Computed values

## tetragonal MgMnPt$_{2}$ intermetallic (space group P4/mmm, #123)
r2SCAN results
unsigned on-site spin magnetic moment (Mn, w/ SOC): 4.08 μ_B

## monoclinic BaBiF$_{5}$ (barium bismuth fluoride) (space group C2/c, #15)
r2SCAN results
rigidity modulus: 23.2 GPa
elastic modulus: 62.8 GPa
Poisson ratio: 0.35
density: 6.60 g cm⁻³
bulk modulus under hydrostatic loading: 69.9 GPa
universal anisotropy factor A$_{U}$: 2.5

## La2Mg4RhAu (space group Amm2)
r2SCAN results
Rh-site V$_{zz}$: 15.8 ×10²¹ V/m²
asymmetry parameter η of the Rh EFG tensor: 0.49

## rhombohedral LaGaF$_{6}$ (lanthanum gallium fluoride) (space group R-3m, #166)
HSE06 results
theoretical smallest direct band-gap energy E$_{g}$,dir: 8.71 eV
theoretical band gap with SOC: 8.60 eV

## tetragonal V$_{4}$GaSn intermetallic (space group P4/mmm, #123)
r2SCAN results
volume dependence of the magnetic moment, ∂ln m/∂ln V: 3.13
bulk modulus under hydrostatic loading: 115 GPa

## monoclinic Sr$_{3}$Pd$_{4}$Al$_{2}$ intermetallic (space group C2/m, #12)
r2SCAN results
product of resistivity and electron mean free path along the least favourable axis: 41.0 ×10⁻¹⁶ Ω m²

## monoclinic PbLaO$_{2}$Cl (space group P2$_{1}$/m, #11)
r2SCAN results
electron DOS mass m$_{de}$: 1.3 m₀
conduction band effective density of states N$_{c}$ at room temperature: 3.7e+19 per cm³
energy of the next conduction band above the lowest one: 0.02 eV
hole effective mass m$_{p}$*: 2.0 m₀
hole DOS mass m$_{dh}$: 2.0 m₀
N$_{v}$ at room temperature: 6.9e+19 per cm³

## orthorhombic ScWSi (scandium tungsten silicide) (space group Pnma, #62)
r2SCAN results
DOS at the Fermi level: 0.41 per eV per atom

## cubic Nb$_{6}$WIn intermetallic (space group Pm-3, #200)
r2SCAN results
orbital-resolved DOS at E$_{F}$ for Nb 4d (eV⁻¹ per Nb atom): 0.64
orbital-resolved DOS at E$_{F}$ for W 5d (eV⁻¹ per W atom): 0.70
orbital-resolved DOS at E$_{F}$ for In 5s (eV⁻¹ per In atom): 0.025
orbital-resolved DOS at E$_{F}$ for In 5p (eV⁻¹ per In atom): 0.069

## hexagonal SrAg$_{2}$Zn$_{3}$ intermetallic (space group P6/mmm, #191)
r2SCAN results
Drude plasma energy ħΩ_p: 6.51 eV
rms electron group velocity at E$_{F}$: 8.70 ×10⁵ m/s
ρ·λ: 11.2 ×10⁻¹⁶ Ω m²
smallest intraband plasma frequency: 6.13 eV
maximum plasma frequency: 7.20 eV
best-axis ρλ: 9.86 ×10⁻¹⁶ Ω m²

## tetragonal CuPd6Pa (space group P4/mmm)
r2SCAN results
Im ε$_{inter}$ at ħω = 0.5 eV: 30
Im ε$_{inter}$ at ħω = 0.75 eV: 37
Im ε$_{inter}$ at ħω = 1 eV: 27
Im ε$_{inter}$ at ħω = 1.25 eV: 27
Im ε$_{inter}$ at ħω = 1.5 eV: 26
Im ε$_{inter}$ at ħω = 2 eV: 22

## hexagonal Mg$_{2}$PtSi (magnesium platinum silicide) (space group P6$_{3}$/mmc, #194)
r2SCAN results
volume-normalized absorption cross section of a small nanosphere in water (400–700 nm): 14 μm²/μm³
volume-normalized absorption cross section of a small nanosphere in water (700–1350 nm): 6.2 μm²/μm³